Within HSE, NaLi2YP2 (P-3m1) is found to have a calculated bandgap of 1.06 eV.
In2Ga2P3As (Cmm2) was studied in HSE, where its unit-cell parameter a equals 8.075 Å, its b-axis lattice constant equals 8.100 Å, its lattice constant c equals 5.768 Å, its mass density equals 4.726 g/cm3, its average nearest-neighbor distance ⟨d_NN⟩ equals 2.444 Å and its mean Ga–neighbor distance (4 nearest neighbors) equals 2.418 Å.